Cu5In intermetallic [C2/m], +3% biaxial strain in (001), no Poisson relaxation / r2SCAN / average nearest-neighbor distance ⟨dNN⟩ 2.604 Å / shortest Cu–X distance (X in the first shell) 2.582 Å / longest center-to-vertex distance in the Cu coordination polyhedron 3.041 Å
BeCdZn2S4 (beryllium cadmium zinc sulfide) [R3m], +3% biaxial strain in (0001), no Poisson relaxation / r2SCAN / average nearest-neighbor distance ⟨dNN⟩ 2.305 Å / shortest S–X distance (X in the first shell) 2.093 Å / longest center-to-vertex distance in the S coordination polyhedron 2.546 Å
NbMoSi2 (niobium molybdenum silicide) [Imm2], lattice fixed to that of NbMoAs2 / r2SCAN / average nearest-neighbor distance ⟨dNN⟩ 2.552 Å / avg. NN distance at the Si site (6 neighbors) 2.591 Å
Rb2In2SiGe3O12 [P1], on the lattice of K2In2SiGe3O12 / r2SCAN / average nearest-neighbor distance ⟨dNN⟩ 1.842 Å / avg. NN distance at the Rb site (8 neighbors) 2.776 Å
Hg2GeTe4 [I-4], under +2.25% shear between [001] and [100] / HSE06 / average nearest-neighbor distance ⟨dNN⟩ 2.676 Å / shortest Te–X distance (X in the first shell) 2.602 Å / longest center-to-vertex distance in the Te coordination polyhedron 2.865 Å
InAl5P6 (indium aluminum phosphide) [C222], lattice fixed to that of InAl5As6 / r2SCAN / average nearest-neighbor distance ⟨dNN⟩ 2.472 Å / avg. NN distance at the P site (4 neighbors) 2.489 Å
LiRuSb2O6 [R3], lattice fixed to that of LiRuBi2O6 / PBEsol / average nearest-neighbor distance ⟨dNN⟩ 2.039 Å / avg. NN distance at the Sb site (6 neighbors) 2.235 Å
FrBiBr6 (francium bismuth bromide) [R-3], +2.25% biaxial strain in (11-20), no Poisson relaxation / HSE06 / average nearest-neighbor distance ⟨dNN⟩ 2.827 Å / shortest Bi–X distance (X in the first shell) 2.662 Å / longest center-to-vertex distance in the Bi coordination polyhedron 2.668 Å
Pt3Li2 intermetallic [P-3m1], lattice fixed to that of Pt3Ag2 / r2SCAN / average nearest-neighbor distance ⟨dNN⟩ 2.683 Å / avg. NN distance at the Li site (12 neighbors) 2.754 Å
B2NP [P-4m2], uniaxial [001] strain of +2%, laterally clamped / r2SCAN / average nearest-neighbor distance ⟨dNN⟩ 1.749 Å / shortest B–X distance (X in the first shell) 1.698 Å / longest center-to-vertex distance in the B coordination polyhedron 1.900 Å
TiZrZn2 [Fm-3m], on the lattice of HfZrZn2 / r2SCAN / average nearest-neighbor distance ⟨dNN⟩ 2.859 Å / avg. NN distance at the Ti site (8 neighbors) 2.859 Å
BiAgSeS [P3m1], lattice fixed to that of YAgSeS / HSE06 / average nearest-neighbor distance ⟨dNN⟩ 2.620 Å / avg. NN distance at the Bi site (6 neighbors) 2.860 Å
SrMg2Se3 [Immm], on the lattice of CaMg2Se3 / r2SCAN / average nearest-neighbor distance ⟨dNN⟩ 2.708 Å / avg. NN distance at the Sr site (6 neighbors) 2.934 Å
MgTiF6 (magnesium titanium fluoride) [Fm-3m], lattice fixed to that of MgZrF6 / r2SCAN / average nearest-neighbor distance ⟨dNN⟩ 1.923 Å / avg. NN distance at the Ti site (6 neighbors) 1.899 Å
SrSiO3 [R3m], lattice fixed to that of SrCO3 / HSE06 / average nearest-neighbor distance ⟨dNN⟩ 1.727 Å / avg. NN distance at the Si site (3 neighbors) 1.542 Å
TiCrC2 (titanium chromium carbide) [R3m], lattice fixed to that of TiMoC2 / r2SCAN / average nearest-neighbor distance ⟨dNN⟩ 2.126 Å / avg. NN distance at the Cr site (6 neighbors) 2.122 Å
Ba2Sb (barium antimonide) [Fm-3m], lattice fixed to that of Ba2As / r2SCAN / average nearest-neighbor distance ⟨dNN⟩ 3.399 Å / avg. NN distance at the Sb site (8 neighbors) 3.399 Å
In3AlN3As [Cm], on the lattice of Ga3AlN3As / r2SCAN / average nearest-neighbor distance ⟨dNN⟩ 1.979 Å
Ti2TaCu3 intermetallic [Pmmm], lattice fixed to that of Ti2TaAl3 / PBEsol / average nearest-neighbor distance ⟨dNN⟩ 2.778 Å / avg. NN distance at the Cu site (12 neighbors) 2.826 Å
BaCaBiAsO6 [R3], lattice fixed to that of BaCaBiSbO6 / r2SCAN / average nearest-neighbor distance ⟨dNN⟩ 2.068 Å / avg. NN distance at the As site (6 neighbors) 1.911 Å
In2TiF6 (indium titanium fluoride) [C2/m], under +1.5% shear between [001] and [010] / PBEsol / average nearest-neighbor distance ⟨dNN⟩ 2.014 Å / shortest Ti–X distance (X in the first shell) 1.865 Å / longest center-to-vertex distance in the Ti coordination polyhedron 1.905 Å
NaMnSb [P4/nmm], -1.5% uniaxial strain along [100], other dimensions held / HSE06 / average nearest-neighbor distance ⟨dNN⟩ 2.919 Å / shortest Mn–X distance (X in the first shell) 2.814 Å / longest center-to-vertex distance in the Mn coordination polyhedron 2.830 Å
NaSr2AcTe2Se2 [P2/m], uniaxial [010] strain of +3%, laterally clamped / r2SCAN / average nearest-neighbor distance ⟨dNN⟩ 3.215 Å / shortest Se–X distance (X in the first shell) 3.196 Å / longest center-to-vertex distance in the Se coordination polyhedron 3.380 Å
HgMn3STe3 [Amm2], lattice fixed to that of HgZn3STe3 / r2SCAN / average nearest-neighbor distance ⟨dNN⟩ 2.531 Å / avg. NN distance at the Mn site (4 neighbors) 2.615 Å